Computed values

At the r²SCAN level, a neutral Sn vacancy in SrAu2Sn2 [P4/nmm] (site 2b at 0.75 0.25 0.5, Sn-rich) shows a formation energy before geometry optimization of 0.91 eV.
According to r²SCAN with HSE06 band edges, interstitial O in CaH2P2O7 [C2/c] has an unpaired electron number in the q = +2 state of 0.00, an unpaired electron number in the q = +1 state of 1, an unpaired electron number in the q = 0 state of 0.00, an unpaired electron number in the q = -1 state of 1 and an unpaired electron number in the q = -2 state of 0.00.
According to r²SCAN+U, a disordered solid solution of CaV0.75Zr0.25O3 [Pnma] has a cell volume per atom of 11 A^3/atom.
At the r²SCAN with HSE06 band edges level, substitutional Co in diamond cubic Si shows an ε(1+/0) − Ev of 0.27 eV, an Ec − ε(1+/0) of 0.87 eV, an ε(0/1-) − Ev of 0.82 eV and an Ec − ε(0/1-) of 0.33 eV. In experiments on Si (Fd-3m), the defect level above the valence band is 0.38 eV (for Co, donor, optical), the defect level above the valence band is 0.4 eV (for Co, single donor, substitutional Co), the defect level above the valence band is 0.39 eV (for Co, acceptor) and the defect level below the conduction band is 0.217 eV (single crystal, for Co, acceptor, substitutional, one of two acceptor levels).
According to r²SCAN+rVV10 with HSE06 band edges, substitutional N on the O site in Ba2OSe [Pmn21] (remark: further charges may be stable) has an unpaired electron number in the q = +2 state of 1, an unpaired electron number in the q = 0 state of 1 and an unpaired electron number in the q = -1 state of 0.00.
According to r²SCAN, chalcopyrite MgSiP2(001) surface [I-42d] (terminated by half a plane of P over MgSi) has a surface formation energy of 1.2 J/m^2.
At the r²SCAN with HSE06 band edges level, Sn on Ga's site in monoclinic Ga2S3 [Cc] (site 4a at 0 0.07 0) shows a no-phonon line energy for hole trapping by the defect in charge state 0 of 1.75 eV, a relaxation energy for hole capture in charge state 0 of 0.72 eV, an average phonon energy ⟨ħω⟩ for hole trapping at a defect of charge 0 of 29 meV, a S (Huang–Rhys, lower bound) for h⁺ capture at q = 0 of 24.5, a classical nonradiative hole-trapping barrier (defect charge 0 before capture) of 0.37 eV and a peak emission energy Eem for hole capture at charge 0 (if radiative) of 1.03 eV.
At the r²SCAN level, LaNi2Sn2(001) surface [I4/mmm] (terminated by half a plane of La over Sn) shows a surface formation energy of 1.0 J/m^2.
According to r²SCAN, the (001) surface of Ba2Ag(PO4)2 [C2/m] (ending in O over O and Ba, from the bulk band edges) has an EA of 4.7 eV.
At the r²SCAN level, D03 Ta3W(100) surface (terminated by TaW over 2 Ta) shows a workfunction of 3.8 eV.
According to r²SCAN, a neutral C vacancy in Y3InC [Pm-3m] (carbon-rich environment) has a defect formation enthalpy ΔHf of 1.6 eV.
At the HSE06 level, BaAg6F12(10-11) surface [R-3m] (terminated by half a plane of BaF2 over F, from the bulk band edges) shows an EA of 5.9 eV.
According to r²SCAN with HSE06 band edges, substitutional N on the Si site in Ir3Si5 [P21/c] (4e (0.45, 0.22, 0.31)) has an unpaired electron number in the q = -1 state of 0.00, an unpaired electron number in the q = -2 state of 1 and an unpaired electron number in the q = -3 state of 0.00.
According to r²SCAN+rVV10, the (001) surface of Ba6Bi3O2 [I4/mmm] (ending in Ba over Bi) has a surface formation energy of 0.3 J/m^2.
At the HSE06 level, a F vacancy in YSnF7 [P21/c] (4e (0.48, 0.23, 0.36)) shows an ε(1+/0) − Ev of 5.13 eV, an Ec − ε(1+/0) of 2.54 eV, an ε(0/1-) − Ev of 5.30 eV and an Ec − ε(0/1-) of 2.37 eV.
At the r²SCAN+rVV10 with HSE06 band edges level, a S-on-Ge antisite defect in PdGeS3 [C2/m] (remark: further charges may be stable) shows an unpaired electron number in the q = +1 state of 1 and an unpaired electron number in the q = 0 state of 0.00.